Calculations on SrAgAuGe [Amm2] with r2SCAN yield a density of 8.22 g/cm³, an energy above competing phases of 52 meV/atom, a cohesive energy of 3.50 eV/atom and a states at Fermi level of 0.42 per eV per atom.
Calculations on SnGeSi₂ [P2₁/m] with r2SCAN yield a volume of 24.8 Å³/atom.
Calculations on SrNiAg [P21/m] with r2SCAN (remark: the magnetic order is undecided) yield a net moment of 0.10 μB/atom.
With r2SCAN, we obtain for FeSi₂ (iron disilicide) [Fm3̄m] a largest atomic moment of 0.93 μB, a magnetisation of 0.00 T, a size of the spin polarisation at Fermi level of 0.00 % and a lead of parallel spins over the best other order of -14 meV per magnetic atom.
Calculations on Pt₂TiGe [Fm3̄m] with r2SCAN yield a net moment of 0.00 μB/atom.
With r2SCAN, we obtain for ZrIBr [P31m] a bulk modulus of 15 GPa.
Calculations on Sr5P2O2 [P42/mbc] with r2SCAN yield a volume of 24.4 Å³/atom.
Calculations on Ir2VO7 [C2/c] with r2SCAN+rVV10 yield an energy of formation of -1.35 eV/atom.
With r2SCAN+rVV10, we obtain for YRuO₄(O₂)Cl [P1̄] an energy of formation of -1.50 eV/atom.
With HSE06, we obtain for MnSe₂ (manganese diselenide) [Pnnm] a mean altermagnetic splitting in HSE06 of 0.049 eV.
With r2SCAN+rVV10, we obtain for Co₂SnBr₆(100) [I4mm] a surface energy of 0.16 J/m2.
With r2SCAN, we obtain for Li₂Y₂FeS₅ [I4/mmm] a calculated band gap of 0.00 eV.